crystal & space group & case & theory & remark & result \\
\hline
cubic BAs & F$\bar{4}$3m, no. 216 & Br diffusing interstitially, path: the lowest for long-range travel, charge -1 & r2SCAN & not checked against measurements & migration barrier E$_m$ 1.01 eV \\
uncoated RuAl(110) substrate & - & ordered monolayer of the thiol C12H26S (R-SH → RS* + ½ H2, R = dodecyl), grafting density 5.32 molecules/nm², 2 per simulation cell & optB88-vdW on rev-vdW-DF2 geometries & this kind of calculation missed its lab check; r2SCAN+rVV10's magnetism here may be an artefact; such changes were mostly too negative; noisy by about 0.05 eV & work function shift ΔΦ on coating -1.39 eV \\
O1 Zn1 & - & complex of a vacancy on the Zn sublattice and an Ag-on-Zn substitution, charge +1, spin 1, about C1 symmetry, nucleus: O with 3 Zn at 1.96 to 2.00 Å and 1 Ag at 2.25 Å, 6.22 Å from the atom with the most spin & PBEsol on HSE06 geometries & the ground state is unsure & ¹⁷O isotropic hyperfine coupling constant 0.64 MHz; ¹⁷O anisotropic HFCC A$_{aniso}$ (A∥ = A$_{iso}$ + 2A_aniso) 0.85 MHz; ¹⁷O nuclear quadrupole coupling e²Qq/h -3.08 MHz; Voronoi spin population of the atom 0.003 electrons \\
aqueous [Pt(C3H3O4)(H2O)3]⁺ & - & square planar, singlet, ligand bound by 1 carboxyl O, protonated at carboxyl O; ligand, in any protonation state: malonate & B3LYP-D4/C-PCM with no outer waters & - & largest harmonic wavenumber 3765 cm-1 \\
Al4Sb3As & P-43m & H on As's site, an ordered alloy & DD-RSH-CAM & - & r$_{min}$(H–Al), charge state q = -2 1.64 Å; H displacement from the ideal lattice site, charge state -2 1.22 Å \\
monoclinic ZrO$_2$ & P2$_1$/c, no. 14 & complex of a Sr-on-Zr substitution and a Nb-on-Zr substitution, charge 0, spin 1/2, about C1 symmetry, nucleus: Zr with 7 O at 2.03 to 2.48 Å, 2.04 Å from the atom with the most spin & HSE06 & this charge is never the stable one & C$_Q$(⁹¹Zr) 30.4 MHz; asymmetry of the EFG tensor 0.47; Voronoi spin population of the atom -0.018 electrons; site-projected net spin of s character (PAW sphere) -0.003 electrons; p-orbital spin population in the atom's PAW sphere -0.001 electrons; atomic d spin population ρ$_d$ (PAW sphere) -0.013 electrons \\
clean Ge(001)-2×1 & - & reaction BH3(g) → BH2* + H* (dissociative adsorption; BH2 goes to the Ge atom and H to the Sn atom) at neighbouring atoms of two dimers in one row (bare Ge and bare Sn), 2.56 nm² cell & transition-state theory on RPBE//r²SCAN+rVV10 & r2SCAN+rVV10 missed its lab check on barriers & log10(rate/s⁻¹) per free site from the gas at 1 Torr, 300 °C 2.0; log10(rate/s⁻¹) per free site from the gas at 1 Torr, 400 °C 2.1; log10(rate/s⁻¹) per free site from the gas at 1 Torr, 500 °C 2.2; log10 of the rate constant in s⁻¹ from the adsorbed state at 300 °C 5.8; log10 of the rate constant in s⁻¹ from the adsorbed state at 400 °C 6.9; log10 of the rate constant in s⁻¹ from the adsorbed state at 500 °C 7.7 \\
Si0.5Ge0.5(100)-(2×1), with one Cl on each dimer atom & - & surface Cl atom (bonded to Ge, and to Ga of the adsorbate; 0.2 Å above the adsorbate-free surface's top heavy atom) beside reacted GaMe3 (split into C2H6ClGa (with Cl from the slab, on Cl) and CH3 (on Ge)), coverage 0.82 per nm² & r²SCAN on r²SCAN+rVV10 geometries & one random arrangement of the alloy; other products may be lower & ground-state QTAIM charge of Cl -0.56 e; QTAIM charge of Cl in the presence of the core hole, including the hole's charge 0.04 e \\
α-quartz GeO2 & P3121 & N on O's site, net spin 1 μB at charge +2 and 2 μB at charge +1, in a metastable form at charge +1 & r2SCAN & it has rearranged away from the named sites; the same atoms are lower as another defect; a lower electronic state was found; such energies were too low in their lab check & photon energy of vertical emission on electron capture at charge +2, if radiative 0.75 eV; vertical photoionization energy for electron emission from charge state +1 4.09 eV; vertical transition energy for radiative hole capture, initial charge state +1 0.13 eV; vertical optical transition energy for hole ionization at q = +2 3.47 eV \\
the reaction W((CH3)3CN)* → W* + (CH3)3CN* on W(110) & - & - & harmonic transition-state theory on r²SCAN+rVV10//rev-vdW-DF2 & the same calculation in rev-vdW-DF2 missed its lab check on barriers & log10 of the reverse reaction rate per site in s⁻¹ at unit coverages and 300 °C 2.9 \\
amorphous SiO$_2$ with 4.1 F atoms/nm² & - & surface Si atom (bonded to 4 O, and to N of the adsorbate; 1.2 Å below the adsorbate-free surface's top heavy atom) beside intact adsorbed Hf(NEt2)4, adsorption density 0.69 nm⁻² & HSE06 ΔSCF on r²SCAN+rVV10 geometries & its lab check passed, but had no case like this; one small patch, and a learned potential made the glass; the surface is metastable, as it has a lower form & BE(Si 2p3/2) relative to E$_{vac}$ of the surface prior to adsorption (single-line experimental calibration) 109.12 eV; silicon 2p3/2 core-electron binding energy shift (ΔCEBE) from the same level in the substrate -0.45 eV \\
Co atom inserted into amorphous Sc$_2$O$_3$ & - & defect charge +2, ensemble average over cells & r²SCAN+rVV10 on r²SCAN geometries & not checked against measurements; a learned potential made the glass & overall barrier to travel 10 Å from the most stable position 1.84 eV \\